According to HSE06-D3(BJ)//r2SCAN+rVV10, the reaction [C6H6N]* + MoO2Cl2 → Cl* + [C6H6N]MoO2Cl at a full inhibitor layer of aniline (bound by aniline + OH* → C6H6N* + H2O; 4.2 per nm²), less one molecule per cell, on a-HfO2 slab with 6.7 surface OH per nm² (supercell area of 1.19 nm²) (remark: not checked against measurements; one patch of a glass that a learned potential made) has a reaction energy from the separated reactants to the separated products of -0.23 eV.
At the r2SCAN+rVV10 level, the reaction NMe2* + H* → HNMe2 (ligand's removal by adsorbed hydrogen; following HNMe2 → NMe2* + H*) on Ru(0001) clean surface (surface supercell of 1.01 nm²) (remark: not checked against measurements) shows a reaction energy ΔEr to the isolated products of 1.89 eV, an energy change of reaction up to the adsorbed products of 0.29 eV and an E_des (product) of 1.59 eV.
At the r2SCAN+rVV10//rev-vdW-DF2 level, scission of SiHF* into SiF* and H* on the (100) face of the δ phase of Ni2Si terminated by Ni (axes b < a < c) (remark: not checked against measurements) shows a reaction energy with each species adsorbed separately of 0.37 eV.
According to optB88-vdW//rev-vdW-DF2, the surface reaction Mo(OH)F4(ads) + H(ads) → MoF4(ads) + H2O(ads) on Mo(110) (remark: this method puts whole depositions too far uphill) has a reaction energy with each species adsorbed separately of 0.93 eV.